Computed values

Co3Cu2Ga8 [Cmmm, No. 65] / DFT (r2SCAN) / net magnetization: 0.00 μB/atom
Co4Ti5V [P4/mmm, No. 123] / DFT (r2SCAN) / net magnetization: 0.14 μB/atom
Ba2F2NiTe2 [P-4m2, No. 115] / DFT (r2SCAN) / net magnetization: 0.00 μB/atom
Fe2O5P [C2/c, No. 15] / r2SCAN+U / net magnetization: 0.00 μB/atom
AsLi2NPu [I4/mcm, No. 140] / DFT (r2SCAN) / net magnetization: 0.00 μB/atom
Mn2O7Si2 [C2/m, No. 12] / r2SCAN+U / net magnetization: 0.00 μB/atom
NbScSi [P4/nmm, No. 129] / DFT (r2SCAN) / net magnetization: 0.20 μB/atom
CuNaNpTe3 [Cmcm, No. 63] / r2SCAN+rVV10 / net magnetization: 0.00 μB/atom